Task: estimate the PBEsol + Landauer transport result for the Σ3 (111)[1-10] symmetric tilt grain boundary in rock-salt TaC (remark: the same calculation in r2SCAN missed its lab check on pure metals' clean boundaries).
Answer: specific resistance 0.783 fΩ m², mean electron reflection probability 47.1 % and Landauer conductance per area 0.6018 ×10¹⁵ S/m²

Q: What does optB88-vdW//rev-vdW-DF2 give for Mo(HBr)N on Mo/N-terminated β-Mo2N(001) (remark: the same calculation in rev-vdW-DF2 missed its lab check)?
A: The formation energy (against Mo(s), HBr(g), NH3(g) and H2(g)) is 0.39 eV.

Task: estimate the transition-state theory on CCSD(T)//PBE0-D3(BJ) result for the gas-phase reaction B(NEt2)3 + H2O → B(NEt2)2(OH) + HNEt2 (remark: not checked against measurements; the barrier from the reactants' complex may be much higher).
Answer: log10 of the rate per molecule in s⁻¹ under 100 Pa of the co-reactant (200 °C) -9.4, log10 of the rate per molecule in s⁻¹ under 100 Pa of the co-reactant (300 °C) -7.2 and log10 of the rate per molecule in s⁻¹ under 100 Pa of the co-reactant (400 °C) -5.7

Q: What does PBE0-D3(BJ) on r2SCAN+rVV10 geometries give for the reaction Si-CH3 + H2 → Si-H + CH4 of one molecule with one Si-CH3 bond in OSG (SiCOH) with two methyl groups per three Si atoms (modeled as Si27C18O45H54) (at one 1.83 Å bond picked for a low transition state, with the attacked Si bonded to 3 O and 1 C, and the leaving C to 3 H and 1 Si at angles of 110°, 111° and 113° to the bond) (remark: the same calculation in r2SCAN+rVV10 missed its lab check on reaction energies; the glass is a bond-switching model)?
A: The reaction energy (from the free gas and the empty glass, with the by-product removed to the gas, negative if favourable) is -0.09 eV.